| compound | symmetry | method | result | experiment |
|---|---|---|---|---|
| SrPa2Ir3 | Cmcm | r²SCAN | crystal density 13.55 g/cm3; cohesive energy 6.76 eV per atom; N(E_F) 0.729 per eV per atom | - |
| AlInZnSe4 | #82 | r2SCAN+rVV10 | crystal density 4.93 g/cm3; E_compound − E_competing phases 2 meV per atom | - |
| PtLaSi3 | #107 | r²SCAN | crystal density 7.56 g/cm3; E_compound − E_competing phases -2 meV per atom; cohesive energy 5.60 eV per atom; N(E_F) 0.25 per eV per atom | - |
| α-alane (AlH3) | - | r²SCAN | crystal density 1.49 g/cm3; E_compound − E_competing phases -69 meV per atom; cohesive energy 2.72 eV per atom | density = 1.477 g/cm³ (α), cohesive energy = 2.67 eV per atom |